Relaxed structures from a DFT study of Cr at the Σ3 (112)[1-10] symmetric tilt grain boundary in fcc Cu

They can include metastable forms and reference structures, such as a clean host or a free molecule. Learned potentials proposed many of the starting structures, and made any amorphous part.

A periodic cell (CrCu231, net moment 4 μB), relaxed in r2SCAN with the first 20 atoms held:
232
Lattice="5.0567 6.1932 0 -5.0567 6.1932 0 0 0 42.5377" pbc="T T T"
Cu 0 0.061 0.922
Cu -1.264 4.151 0.874
Cu 1.264 4.15 0.874
Cu -2.528 6.254 0.922
Cu 0 6.254 0.922
Cu 2.528 6.254 0.922
Cu -1.264 10.344 0.874
Cu 1.264 10.344 0.874
Cu -2.529 3.63 40.982
Cu 0 3.63 40.982
Cu 2.529 3.63 40.982
Cu 0 9.823 40.982
Cu -3.793 5.758 41.424
Cu -1.264 5.758 41.424
Cu 1.264 5.758 41.424
Cu 3.793 5.758 41.424
Cu -1.264 1.926 42.401
Cu 1.264 1.926 42.401
Cu -1.264 8.119 42.401
Cu 1.264 8.119 42.401
Cu 0.001 2.329 2.024
Cu -2.527 8.522 2.024
Cu 0.001 8.522 2.024
Cu 2.53 8.522 2.023
Cu -3.791 6.581 2.957
Cu -1.262 6.581 2.957
Cu 1.266 6.581 2.957
Cu 3.794 6.58 2.957
Cu -2.525 4.496 3.235
Cu 0.003 4.496 3.235
Cu 2.531 4.496 3.235
Cu 0.003 10.689 3.235
Cu -1.262 2.535 4.208
Cu 1.267 2.535 4.208
Cu -1.262 8.728 4.208
Cu 1.267 8.728 4.208
Cu 0.002 0.486 5.029
Cu -2.527 6.679 5.029
Cu 0.002 6.679 5.029
Cu 2.53 6.679 5.029
Cu -1.263 4.615 5.553
Cu 1.265 4.615 5.553
Cu -1.263 10.808 5.554
Cu 1.265 10.808 5.553
Cu 0.001 2.58 6.394
Cu -2.528 8.774 6.394
Cu 0.001 8.774 6.394
Cu 2.529 8.774 6.394
Cu -3.793 6.703 7.155
Cu -1.265 6.703 7.154
Cu 1.264 6.704 7.155
Cu 3.792 6.703 7.155
Cu -2.531 4.643 7.797
Cu -0.002 4.643 7.797
Cu 2.526 4.643 7.799
Cu -0.002 10.836 7.799
Cu -1.266 2.59 8.579
Cu 1.262 2.59 8.579
Cu -1.266 8.783 8.579
Cu 1.263 8.783 8.579
Cu -0.003 0.523 9.317
Cu -2.531 6.716 9.316
Cu -0.003 6.716 9.316
Cu 2.526 6.716 9.317
Cu -3.796 4.656 10.009
Cu -1.269 4.656 10.006
Cu 1.259 4.656 10.009
Cu 3.788 4.656 10.009
Cu -0.005 2.597 10.766
Cu -2.533 8.79 10.765
Cu -0.004 8.79 10.765
Cu 2.524 8.79 10.766
Cu -3.798 6.728 11.495
Cu -1.269 6.727 11.494
Cu 1.259 6.728 11.495
Cu 3.787 6.728 11.496
Cu -2.533 4.665 12.201
Cu -0.008 4.665 12.201
Cu 2.521 4.665 12.202
Cu -0.005 10.858 12.202
Cu -1.271 2.604 12.96
Cu 1.256 2.604 12.958
Cu -1.271 8.797 12.955
Cu 1.259 8.798 12.958
Cu -0.007 0.543 13.679
Cu -2.535 6.736 13.676
Cu -0.008 6.736 13.677
Cu 2.52 6.736 13.679
Cu -3.795 4.672 14.383
Cu -1.272 4.672 14.392
Cu 1.25 4.672 14.383
Cu 3.784 4.672 14.383
Cu -0.011 2.611 15.165
Cu -2.538 8.803 15.156
Cu -0.008 8.803 15.156
Cu 2.522 8.805 15.165
Cu -3.799 6.748 15.858
Cu -1.274 6.745 15.858
Cu 1.252 6.748 15.858
Cu 3.783 6.748 15.861
Cu 2.508 4.679 16.543
Cu 0.001 10.872 16.544
Cu -2.538 4.678 16.572
Cu -0.011 4.679 16.572
Cu -1.275 2.628 17.399
Cu 1.251 2.619 17.379
Cu -1.275 8.805 17.37
Cu 1.256 8.812 17.379
Cu -0.008 0.577 18.024
Cu -2.541 6.754 18.03
Cu -0.01 6.755 18.03
Cu 2.515 6.77 18.024
Cu -3.821 4.68 18.735
Cu -1.276 4.695 18.742
Cu 1.27 4.68 18.735
Cu 3.781 4.694 18.66
Cu -2.557 8.827 19.647
Cu 0.004 8.827 19.646
Cu -0.011 2.671 19.694
Cu 2.516 8.864 19.693
Cu 3.781 6.755 20.145
Cu -3.814 6.712 20.157
Cu -1.276 6.743 20.174
Cu 1.262 6.713 20.157
Cu -1.277 4.37 21.131
Cu 1.206 4.368 21.133
Cr -1.277 10.54 21.108
Cu 1.297 10.56 21.132
Cu -1.279 2.148 22.119
Cu 1.275 2.153 22.108
Cu 1.224 8.346 22.108
Cu 0.001 0.064 22.222
Cu -2.548 6.215 22.209
Cu -0.007 6.216 22.209
Cu 2.501 6.257 22.222
Cu -1.279 8.28 22.258
Cu -2.538 3.944 23.306
Cu -0.021 3.944 23.306
Cu 2.496 3.951 23.327
Cu 0.003 10.144 23.328
Cu -1.279 5.892 24.243
Cu 3.778 5.884 24.24
Cu -3.802 5.886 24.252
Cu 1.244 5.886 24.252
Cu -0.015 1.782 24.507
Cu -2.552 7.973 24.543
Cu -0.008 7.973 24.544
Cu 2.512 7.975 24.506
Cu -1.28 3.741 25.494
Cu 1.239 3.743 25.507
Cu -1.28 9.934 25.501
Cu 1.258 9.936 25.507
Cu -2.54 5.793 26.322
Cu -0.017 5.793 26.322
Cu 2.515 5.792 26.317
Cu -0.016 11.985 26.317
Cu -1.278 1.665 26.836
Cu 1.247 1.663 26.845
Cu 1.254 7.856 26.845
Cu -1.278 7.857 26.851
Cu -2.539 3.699 27.688
Cu -0.017 3.698 27.688
Cu 2.513 3.698 27.685
Cu -0.012 9.891 27.685
Cu -3.805 5.77 28.445
Cu -1.276 5.77 28.449
Cu 1.252 5.77 28.445
Cu 3.78 5.77 28.443
Cu -0.012 1.637 29.088
Cu -2.54 7.831 29.091
Cu -0.01 7.831 29.091
Cu 2.519 7.831 29.088
Cu -1.275 3.691 29.874
Cu 1.253 3.692 29.87
Cu -1.275 9.885 29.87
Cu 1.254 9.885 29.87
Cu -2.538 5.759 30.609
Cu -0.009 5.759 30.609
Cu 2.519 5.759 30.607
Cu -0.009 11.953 30.607
Cu -1.272 1.627 31.3
Cu 1.255 1.627 31.3
Cu -1.272 7.821 31.301
Cu 1.257 7.821 31.3
Cu -2.537 3.687 32.058
Cu -0.007 3.687 32.058
Cu 2.52 3.687 32.057
Cu -0.008 9.881 32.057
Cu -3.8 5.751 32.786
Cu -1.271 5.75 32.787
Cu 1.258 5.751 32.786
Cu 3.786 5.75 32.785
Cu -0.006 1.621 33.494
Cu -2.535 7.814 33.493
Cu -0.005 7.814 33.493
Cu 2.523 7.814 33.494
Cu -1.27 9.875 34.25
Cu -1.27 3.682 34.25
Cu 1.259 3.682 34.251
Cu 1.259 9.875 34.251
Cu -2.533 5.744 34.968
Cu -0.004 5.744 34.968
Cu 2.524 5.744 34.967
Cu -0.004 11.937 34.967
Cu -1.268 1.616 35.679
Cu 1.261 1.616 35.679
Cu -1.268 7.809 35.678
Cu 1.261 7.81 35.679
Cu -2.531 3.677 36.455
Cu -0.003 3.677 36.455
Cu 2.526 3.677 36.454
Cu -0.003 9.871 36.454
Cu -3.795 5.735 37.145
Cu -1.266 5.735 37.145
Cu 1.262 5.735 37.145
Cu 3.79 5.735 37.145
Cu -0.001 1.612 37.853
Cu -2.529 7.805 37.852
Cu -0.001 7.805 37.852
Cu 2.527 7.805 37.853
Cu -1.265 3.671 38.68
Cu 1.264 3.671 38.68
Cu -1.265 9.864 38.68
Cu 1.263 9.864 38.68
Cu -2.529 5.722 39.306
Cu 0 5.722 39.306
Cu 2.528 5.722 39.306
Cu 0 11.915 39.306
Cu -1.263 1.607 40.013
Cu 1.265 1.607 40.013
Cu -1.263 7.801 40.013
Cu 1.265 7.801 40.013

A periodic cell (CrCu231, net moment 4 μB), relaxed in r2SCAN with the first 20 atoms held:
232
Lattice="5.0567 6.1932 0 -5.0567 6.1932 0 0 0 42.5377" pbc="T T T"
Cu 0 0.061 0.922
Cu -1.264 4.151 0.874
Cu 1.264 4.15 0.874
Cu -2.528 6.254 0.922
Cu 0 6.254 0.922
Cu 2.528 6.254 0.922
Cu -1.264 10.344 0.874
Cu 1.264 10.344 0.874
Cu -2.529 3.63 40.982
Cu 0 3.63 40.982
Cu 2.529 3.63 40.982
Cu 0 9.823 40.982
Cu -3.793 5.758 41.424
Cu -1.264 5.758 41.424
Cu 1.264 5.758 41.424
Cu 3.793 5.758 41.424
Cu -1.264 1.926 42.401
Cu 1.264 1.926 42.401
Cu -1.264 8.119 42.401
Cu 1.264 8.119 42.401
Cu 0.001 2.329 2.024
Cu -2.527 8.522 2.024
Cu 0.001 8.522 2.024
Cu 2.53 8.522 2.023
Cu -3.791 6.58 2.957
Cu -1.262 6.58 2.957
Cu 1.266 6.58 2.957
Cu 3.794 6.58 2.957
Cu -2.525 4.495 3.236
Cu 0.003 4.495 3.236
Cu 2.531 4.495 3.236
Cu 0.003 10.688 3.236
Cu -1.262 2.534 4.208
Cu 1.267 2.534 4.208
Cu -1.262 8.727 4.209
Cu 1.267 8.727 4.208
Cu 0.002 0.485 5.029
Cu -2.527 6.678 5.029
Cu 0.002 6.678 5.029
Cu 2.53 6.678 5.029
Cu -1.263 4.614 5.553
Cu 1.265 4.614 5.553
Cu -1.263 10.807 5.554
Cu 1.265 10.807 5.553
Cu 0.001 2.579 6.394
Cu -2.528 8.773 6.395
Cu 0.001 8.773 6.395
Cu 2.529 8.773 6.394
Cu -3.793 6.703 7.156
Cu -1.265 6.702 7.156
Cu 1.264 6.702 7.156
Cu 3.792 6.702 7.156
Cu -2.531 4.642 7.798
Cu -0.001 4.642 7.798
Cu 2.526 4.642 7.799
Cu -0.002 10.835 7.799
Cu -1.266 2.589 8.58
Cu 1.262 2.589 8.58
Cu -1.266 8.782 8.579
Cu 1.263 8.782 8.58
Cu -0.003 0.522 9.318
Cu -2.532 6.715 9.318
Cu -0.003 6.715 9.318
Cu 2.526 6.715 9.318
Cu -3.798 4.655 10.009
Cu -1.269 4.654 10.006
Cu 1.26 4.655 10.009
Cu 3.788 4.654 10.01
Cu -0.005 2.595 10.767
Cu -2.533 8.789 10.766
Cu -0.004 8.789 10.766
Cu 2.525 8.789 10.767
Cu -3.799 6.726 11.497
Cu -1.27 6.726 11.495
Cu 1.26 6.726 11.497
Cu 3.787 6.726 11.498
Cu -2.533 4.663 12.198
Cu -0.008 4.663 12.198
Cu 2.522 4.664 12.204
Cu -0.006 10.857 12.204
Cu -1.271 2.6 12.963
Cu 1.255 2.603 12.96
Cu -1.271 8.796 12.957
Cu 1.259 8.796 12.959
Cu -0.009 0.541 13.685
Cu -2.536 6.735 13.677
Cu -0.007 6.735 13.677
Cu 2.522 6.735 13.685
Cu -3.796 4.672 14.382
Cu -1.273 4.666 14.381
Cu 1.251 4.672 14.382
Cu 3.784 4.671 14.389
Cu -0.008 2.609 15.171
Cu -2.538 8.803 15.157
Cu -0.008 8.802 15.156
Cu 2.518 8.802 15.171
Cu -3.798 6.75 15.863
Cu -1.274 6.738 15.851
Cu 3.783 6.746 15.873
Cu 1.25 6.75 15.863
Cu -2.532 4.677 16.558
Cu -0.017 4.677 16.558
Cu 2.508 4.681 16.554
Cu 0.001 10.874 16.553
Cu -1.275 2.623 17.394
Cu 1.272 2.629 17.393
Cu -1.275 8.784 17.366
Cu 1.235 8.822 17.393
Cu 0.004 0.593 18.032
Cu -2.534 6.756 18.034
Cu -0.016 6.756 18.034
Cu 2.503 6.785 18.032
Cu -3.752 4.669 18.726
Cu -1.275 4.669 18.735
Cu 1.202 4.67 18.727
Cr 3.782 4.681 18.795
Cu -0.006 2.651 19.703
Cu -2.547 8.795 19.737
Cu -0.004 8.796 19.737
Cu 2.512 8.844 19.703
Cu -3.822 6.681 20.158
Cu -1.275 6.685 20.165
Cu 1.272 6.682 20.158
Cu 3.781 6.775 20.197
Cu -1.276 4.32 21.133
Cu 1.274 4.325 21.125
Cu 1.231 10.518 21.125
Cu -1.276 10.495 21.226
Cu -1.279 2.111 22.192
Cu 1.249 2.099 22.152
Cu -2.548 6.18 22.19
Cu -0.006 6.18 22.19
Cu 2.517 6.191 22.207
Cu 5.043 6.191 22.207
Cu -1.279 8.27 22.192
Cu 1.25 8.292 22.152
Cu -2.548 3.933 23.302
Cu -0.01 3.933 23.302
Cu 2.503 3.919 23.33
Cu -0.004 10.112 23.331
Cu -3.806 5.877 24.238
Cu -1.279 5.88 24.227
Cu 1.249 5.877 24.238
Cu 3.778 5.873 24.241
Cu -0.015 1.769 24.529
Cu -2.545 7.958 24.544
Cu -0.014 7.958 24.545
Cu 2.512 7.962 24.53
Cu -1.279 3.739 25.489
Cu 1.244 3.735 25.503
Cu -1.279 9.928 25.504
Cu 1.254 9.929 25.503
Cu -2.541 5.792 26.31
Cu -0.016 5.792 26.31
Cu 2.513 5.79 26.314
Cu -0.013 11.984 26.314
Cu -1.277 1.663 26.844
Cu 1.25 1.661 26.851
Cu -1.277 7.855 26.855
Cu 1.252 7.854 26.851
Cu -2.539 3.699 27.684
Cu -0.016 3.7 27.684
Cu 2.514 3.699 27.686
Cu -0.012 9.892 27.686
Cu -3.803 5.77 28.442
Cu -1.276 5.771 28.442
Cu 1.251 5.771 28.443
Cu 3.781 5.771 28.442
Cu -0.011 1.638 29.091
Cu -2.539 7.832 29.093
Cu -0.009 7.832 29.093
Cu 2.519 7.832 29.091
Cu -1.274 3.693 29.871
Cu 1.253 3.693 29.869
Cu -1.274 9.886 29.869
Cu 1.255 9.886 29.869
Cu -2.537 5.76 30.607
Cu -0.009 5.76 30.606
Cu 2.519 5.76 30.606
Cu -0.009 11.953 30.606
Cu -1.272 1.628 31.3
Cu 1.256 1.628 31.301
Cu -1.272 7.821 31.301
Cu 1.257 7.821 31.301
Cu -2.536 3.688 32.057
Cu -0.007 3.688 32.057
Cu 2.521 3.688 32.056
Cu -0.008 9.881 32.056
Cu -3.799 5.751 32.785
Cu -1.271 5.751 32.785
Cu 1.258 5.751 32.785
Cu 3.786 5.751 32.785
Cu -0.006 1.622 33.494
Cu -2.534 7.815 33.494
Cu -0.005 7.815 33.494
Cu 2.523 7.815 33.494
Cu -1.269 3.683 34.249
Cu 1.259 3.683 34.25
Cu -1.269 9.876 34.249
Cu 1.259 9.876 34.25
Cu -2.533 5.745 34.967
Cu -0.004 5.745 34.967
Cu 2.524 5.745 34.967
Cu -0.004 11.938 34.967
Cu -1.267 1.617 35.679
Cu 1.261 1.617 35.679
Cu -1.268 7.81 35.678
Cu 1.261 7.81 35.679
Cu -2.531 3.678 36.454
Cu -0.003 3.678 36.454
Cu 2.526 3.678 36.454
Cu -0.003 9.871 36.454
Cu -3.795 5.735 37.145
Cu -1.266 5.735 37.145
Cu 1.262 5.735 37.145
Cu 3.79 5.735 37.144
Cu -0.001 1.613 37.853
Cu -2.529 7.806 37.852
Cu -0.001 7.806 37.852
Cu 2.527 7.806 37.853
Cu -1.265 3.671 38.68
Cu 1.264 3.671 38.68
Cu -1.265 9.864 38.68
Cu 1.263 9.864 38.68
Cu -2.529 5.722 39.306
Cu 0 5.723 39.306
Cu 2.528 5.722 39.306
Cu 0 11.916 39.306
Cu -1.263 1.607 40.013
Cu 1.265 1.607 40.013
Cu -1.263 7.801 40.013
Cu 1.265 7.801 40.013

A periodic cell (CrCu231, net moment 4 μB), relaxed in r2SCAN with the first 20 atoms held:
232
Lattice="5.0567 6.1932 0 -5.0567 6.1932 0 0 0 42.5377" pbc="T T T"
Cu 0 0.061 0.922
Cu -1.264 4.151 0.874
Cu 1.264 4.15 0.874
Cu -2.528 6.254 0.922
Cu 0 6.254 0.922
Cu 2.528 6.254 0.922
Cu -1.264 10.344 0.874
Cu 1.264 10.344 0.874
Cu -2.529 3.63 40.982
Cu 0 3.63 40.982
Cu 2.529 3.63 40.982
Cu 0 9.823 40.982
Cu -3.793 5.758 41.424
Cu -1.264 5.758 41.424
Cu 1.264 5.758 41.424
Cu 3.793 5.758 41.424
Cu -1.264 1.926 42.401
Cu 1.264 1.926 42.401
Cu -1.264 8.119 42.401
Cu 1.264 8.119 42.401
Cu 0.001 2.328 2.024
Cu -2.527 8.521 2.024
Cu 0.001 8.521 2.024
Cu 2.53 8.521 2.024
Cu -3.791 6.577 2.956
Cu -1.263 6.577 2.956
Cu 1.266 6.577 2.956
Cu 3.794 6.577 2.956
Cu -2.525 4.491 3.238
Cu 0.003 4.492 3.239
Cu 2.531 4.491 3.239
Cu 0.003 10.685 3.239
Cu -1.262 2.528 4.209
Cu 1.267 2.528 4.209
Cu -1.262 8.721 4.209
Cu 1.267 8.721 4.209
Cu 0.002 0.476 5.028
Cu -2.527 6.669 5.028
Cu 0.002 6.669 5.028
Cu 2.53 6.669 5.029
Cu -1.263 4.605 5.556
Cu 1.265 4.605 5.556
Cu -1.263 10.798 5.556
Cu 1.265 10.798 5.556
Cu 0.001 2.569 6.395
Cu -2.528 8.762 6.395
Cu 0.001 8.762 6.395
Cu 2.529 8.762 6.395
Cu -3.793 6.691 7.155
Cu -1.265 6.691 7.155
Cu 1.264 6.691 7.155
Cu 3.792 6.691 7.155
Cu -2.53 4.63 7.8
Cu -0.002 4.63 7.8
Cu 2.526 4.63 7.8
Cu -0.002 10.823 7.8
Cu -1.266 2.575 8.58
Cu 1.262 2.575 8.58
Cu -1.266 8.769 8.58
Cu 1.262 8.768 8.58
Cu -0.003 0.508 9.318
Cu -2.531 6.701 9.317
Cu -0.003 6.701 9.318
Cu 2.525 6.701 9.318
Cu -1.268 4.64 10.009
Cu 1.26 4.64 10.01
Cu 3.788 4.64 10.01
Cu 1.26 10.833 10.01
Cu -0.004 2.58 10.767
Cu -2.533 8.773 10.767
Cu -0.004 8.773 10.767
Cu 2.524 8.773 10.767
Cu -3.797 6.709 11.495
Cu -1.27 6.709 11.495
Cu 1.259 6.71 11.496
Cu 3.787 6.71 11.496
Cu -2.535 4.646 12.202
Cu -0.007 4.646 12.203
Cu 2.522 4.646 12.203
Cu -0.006 10.839 12.203
Cu -1.271 2.585 12.96
Cu 1.258 2.584 12.96
Cu -1.271 8.777 12.96
Cu 1.257 8.778 12.96
Cu -0.007 0.523 13.677
Cu -2.536 6.715 13.678
Cu -0.008 6.716 13.677
Cu 2.521 6.715 13.677
Cu 3.785 4.65 14.386
Cu -1.274 4.651 14.387
Cu 1.256 4.65 14.386
Cu 1.257 10.844 14.387
Cu -0.008 2.589 15.165
Cu -2.537 8.781 15.164
Cu -0.009 8.783 15.165
Cu 2.52 8.782 15.164
Cu -3.802 6.725 15.856
Cu -1.274 6.725 15.856
Cu 1.254 6.725 15.855
Cu 3.783 6.724 15.855
Cu -2.538 4.654 16.564
Cu -0.012 4.655 16.559
Cu 2.518 4.654 16.556
Cu -0.009 10.849 16.559
Cu -1.275 2.594 17.389
Cu 1.254 2.595 17.391
Cu -1.276 8.788 17.391
Cu 1.254 8.788 17.389
Cu -0.011 0.545 18.02
Cu -2.54 6.735 18.02
Cu -0.011 6.738 18.02
Cu 2.517 6.74 18.019
Cu -1.274 4.655 18.724
Cu 1.254 4.663 18.711
Cu 3.779 4.662 18.712
Cu 1.25 10.848 18.724
Cu -0.013 2.636 19.688
Cu -2.541 8.826 19.697
Cu -0.011 8.829 19.689
Cu 2.516 8.83 19.698
Cu -3.807 6.689 20.137
Cu -1.274 6.689 20.137
Cu 1.251 6.706 20.14
Cu 3.782 6.705 20.141
Cu -1.283 4.344 21.116
Cu 1.236 4.348 21.093
Cu -1.26 10.54 21.093
Cu 1.26 10.537 21.116
Cu -1.281 2.122 22.126
Cu 1.223 2.1 22.082
Cu -1.252 8.294 22.082
Cu 1.252 8.315 22.126
Cu -2.541 6.212 22.187
Cu -0.004 6.194 22.188
Cu 2.515 6.225 22.182
Cu 5.035 6.194 22.188
Cu -2.542 3.949 23.288
Cu -0.042 3.947 23.289
Cr 2.514 3.921 23.306
Cu 0.014 10.139 23.288
Cu -3.807 5.89 24.229
Cu -1.279 5.89 24.229
Cu 1.235 5.925 24.246
Cu 3.793 5.925 24.246
Cu 0.007 1.808 24.508
Cu -0.038 8.001 24.509
Cu 2.512 7.992 24.507
Cu -2.544 7.94 24.614
Cu -1.285 3.753 25.491
Cu 1.231 3.759 25.527
Cu 1.254 9.947 25.491
Cu -1.261 9.952 25.527
Cu -2.543 5.806 26.315
Cu -0.024 5.809 26.316
Cu 2.514 5.806 26.308
Cu -0.005 12.002 26.316
Cu -1.276 1.678 26.834
Cu 1.25 7.871 26.833
Cu 1.245 1.677 26.869
Cu -1.273 7.87 26.87
Cu -2.542 3.711 27.683
Cu -0.025 3.716 27.697
Cu 2.515 3.714 27.695
Cu -0.002 9.909 27.697
Cu -3.802 5.785 28.449
Cu -1.279 5.784 28.449
Cu 1.252 5.785 28.44
Cu 3.781 5.785 28.439
Cu -0.014 1.651 29.095
Cu -2.539 7.845 29.102
Cu -0.007 7.844 29.095
Cu 2.518 7.844 29.085
Cu -1.279 3.705 29.877
Cu 1.252 3.705 29.873
Cu -1.273 9.899 29.874
Cu 1.258 9.898 29.877
Cu -2.538 5.772 30.612
Cu -0.009 5.772 30.608
Cu 2.519 5.771 30.605
Cu -0.01 11.965 30.608
Cu -1.274 1.638 31.302
Cu 1.255 1.639 31.305
Cu -1.271 7.832 31.305
Cu 1.258 7.832 31.302
Cu -2.536 3.697 32.064
Cu -0.008 3.698 32.059
Cu 2.521 3.698 32.058
Cu -0.007 9.891 32.059
Cu -3.8 5.76 32.788
Cu -1.271 5.76 32.788
Cu 1.258 5.76 32.786
Cu 3.785 5.76 32.786
Cu -0.007 1.63 33.495
Cu -2.534 7.823 33.497
Cu -0.005 7.823 33.495
Cu 2.523 7.823 33.496
Cu -1.269 3.69 34.253
Cu 1.259 3.69 34.251
Cu -1.269 9.883 34.251
Cu 1.258 9.883 34.253
Cu -2.533 5.751 34.969
Cu -0.004 5.752 34.968
Cu 2.524 5.751 34.968
Cu -0.005 11.945 34.968
Cu -1.268 1.623 35.68
Cu 1.26 1.623 35.68
Cu -1.267 7.816 35.68
Cu 1.261 7.816 35.68
Cu -2.532 3.683 36.456
Cu -0.003 3.683 36.456
Cu 2.525 3.683 36.455
Cu -0.003 9.876 36.456
Cu -3.795 5.74 37.146
Cu -1.266 5.74 37.146
Cu 1.262 5.739 37.145
Cu 3.79 5.74 37.145
Cu -0.001 1.616 37.853
Cu -2.53 7.809 37.853
Cu -0.001 7.809 37.853
Cu 2.527 7.809 37.854
Cu -1.265 3.674 38.681
Cu 1.264 3.674 38.681
Cu -1.265 9.867 38.681
Cu 1.263 9.867 38.681
Cu -2.529 5.725 39.307
Cu 0 5.725 39.306
Cu 2.528 5.725 39.307
Cu 0 11.918 39.306
Cu -1.263 1.609 40.013
Cu 1.265 1.608 40.013
Cu -1.263 7.802 40.013
Cu 1.265 7.802 40.013
